First-principles data

- an As dangling bond (backed by two Ga and one As) near the interface of Al2O3 on As-terminated GaAs(001), 1.6 Å into the GaAs from interface 2, the lower As-terminated (001) face of GaAs against Al2O3, total charge 0, reaction: As-H → H in one of that atom's back bonds: RPBE (remark: one path at one site in one model; the bonds that change differ from those named; not checked against measurements) energy of the transition state relative to the neutral passivated site alone 0.66 eV, energy of the final state relative to the neutral passivated site alone -0.32 eV